First-principles data

C15H19NO (P-1, No. 2) | r²SCAN+rVV10 | bulk/shear modulus ratio: 2.32 | longitudinal wave speed c_L: 3.76 km s⁻¹ | transverse speed of sound: 1.97 km s⁻¹ | average sound velocity: 2.20 km s⁻¹ | Debye temperature θ_D: 322 K | minimum lattice contribution to the thermal conductivity: 1.0 W/mK
MoCr5 (Cmmm, No. 65) | r2SCAN meta-GGA (remark: metallic, and in good metals electrons carry most of the heat) | bulk/shear modulus ratio: 1.08 | longitudinal wave speed c_L: 6.19 km s⁻¹ | transverse speed of sound: 3.98 km s⁻¹ | average sound velocity: 4.37 km s⁻¹ | Debye temperature θ_D: 549 K | minimum lattice contribution to the thermal conductivity: 1.4 W/mK